Computed values

LDA run on cubic InLa7 in Fm-3m, #225, neutral vacant La site (next to 2 In and 10 La), 32 atoms per supercell finished: density of states within about 0.4 eV of the Fermi level = 1.357 states/eV per atom
r2SCAN run on rhombohedral Ag3AuBa8 in R-3m, #166, neutral vacant Ag site, 24 atoms per supercell finished: density of states within about 0.4 eV of the Fermi level = 1.101 states/eV per atom
r2SCAN run on BaZn2Bi2 in I4/mmm finished: density of states within about 0.4 eV of the Fermi level = 0.227 states/eV per atom
r2SCAN run on rhombohedral MnSe8Ti4 in R-3m, #166 (remark: doubtful) finished: density of states within about 0.4 eV of the Fermi level = 0.466 states/eV per atom, spin polarisation near the Fermi level = -45.42 %
HSE06 run on IrWO5 in Pm, P substituting for O (next to 1 Ir and 1 W), 1 in 20 finished: density of states within about 0.4 eV of the Fermi level = 0.214 states/eV per atom
r2SCAN run on tetragonal AlCoHfIr in I-4m2, #119 finished: density of states within about 0.4 eV of the Fermi level = 0.246 states/eV per atom, spin polarisation near the Fermi level = 93.83 %, shear modulus (Hill average) = 91.81 GPa, Young's modulus (Hill average) = 238.5 GPa, elastic constant C11 = 333.4 GPa, elastic constant C12 = 105.6 GPa
r2SCAN run on V2W in I4/mmm, neutral O interstitial, 27-atom cell finished: density of states within about 0.4 eV of the Fermi level = 0.920 states/eV per atom
HSE12s run on tetragonal Al6Cu3Ni2Pt in I4mm, #107, In replacing Al (next to 6 Al, 2 Cu, 4 Ni and 2 Pt), 16.7% In doping finished: density of states within about 0.4 eV of the Fermi level = 0.205 states/eV per atom
PBEsol run on CuFeSb in R-3m, Mo substituting for Fe, 1 in 8 finished: density of states within about 0.4 eV of the Fermi level = 0.785 states/eV per atom, spin polarisation near the Fermi level = -29.47 %, net spin moment of the cell = 12.12 μB, largest spin moment on one atom = 1.846 μB
HSE06 run on rhombohedral IrRh4 in R-3m, #166 finished: density of states within about 0.4 eV of the Fermi level = 0.872 states/eV per atom
OFR2 run on orthorhombic AlCa2Ni4Si3 in C222, #21 finished: density of states within about 0.4 eV of the Fermi level = 0.623 states/eV per atom
PBEsol run on hexagonal CGaMnMo in P63mc, #186, neutral vacant Mo site, 32 atoms per supercell finished: density of states within about 0.4 eV of the Fermi level = 0.544 states/eV per atom, spin polarisation near the Fermi level = -12.63 %, net spin moment of the cell = 15.06 μB, largest spin moment on one atom = 1.871 μB
PBEsol run on cubic AlIn7 in Fm-3m, #225, neutral vacant Al site, 32 atoms per supercell (remark: doubtful) finished: density of states within about 0.4 eV of the Fermi level = 0.555 states/eV per atom
r2SCAN run on Ti3Nb3C2As2 in Cm finished: density of states within about 0.4 eV of the Fermi level = 0.466 states/eV per atom, energy of mixing from Nb3CAs and Ti3CAs in the Cmcm structure = -10.80 meV/atom
r2SCAN run on B2 VRu in Pm-3m, Ca substituting for V, 25% Ca finished: density of states within about 0.4 eV of the Fermi level = 0.928 states/eV per atom
PBEsol run on tetragonal Al3Au4 in I4/mmm, #139, neutral interstitial C, 35 atoms per supercell finished: density of states within about 0.4 eV of the Fermi level = 0.232 states/eV per atom